Q: What does DFT-r2SCAN give for a neutral vacant rhodium site in Pt3Rh in I4/mmm (Rh-rich)?
A: The E_f is 1.05 eV.

Task: estimate the DFT-r2SCAN result for a neutral O vacancy in RbBiO2 in C2/c (O-rich).
Answer: E_f 3.39 eV

Task: estimate the DFT-r2SCAN result for a neutral vacant tellurium site in GeNaSbTe3 in P3m1 (Te-rich).
Answer: E_f 1.73 eV

Q: What does DFT-r2SCAN give for a neutral vacant carbon site in monoclinic C5Nb6 (C-rich)?
A: The E_f is 1.21 eV.

Task: estimate the r2SCAN+U result for a neutral vacant manganese site in MnO4SnZn in P4122 (Mn-rich).
Answer: E_f 6.06 eV

Task: estimate the DFT-r2SCAN result for a neutral vacant sulfur site in AsIn3S3 in Cm (S-rich).
Answer: E_f 2.51 eV

Q: What does r2SCAN+rVV10 give for a neutral vacant selenium site in AsIn4Se3 in I4/mmm (Se-rich)?
A: The E_f is 1.47 eV.

Q: What does r2SCAN+rVV10 give for a neutral Ag vacancy in Ag2CuSnS4 in I-42m (Ag-rich)?
A: The E_f is 1.08 eV.

Q: What does DFT-HSE06 give for a neutral O vacancy in CaLaGa3O7 in Cmm2 (O-rich)?
A: The E_f is 3.88 eV.

Q: What does DFT-r2SCAN give for a neutral vacant oxygen site in orthorhombic GaO5ScSr2 (O-rich)?
A: The E_f is 4.58 eV.

Task: estimate the DFT-r2SCAN result for a neutral N vacancy in Th3B2N3 in Cmmm (N-rich).
Answer: E_f 4.11 eV

Task: estimate the r2SCAN+U result for a neutral vacant oxygen site in NiO4V in Cmcm (O-rich).
Answer: E_f -0.17 eV